{"compound": "monoclinic ordered Ga0.2Al0.8P0.4Sb0.4As0.2", "space_group": "C2", "method": "B3LYP", "remark": "doubtful: it includes the strain energy of another functional's geometry", "mixing energy relative to GaAl4P2As3 and GaAl4P2Sb3 in the Imm2 structure [meV/atom]": 13.87}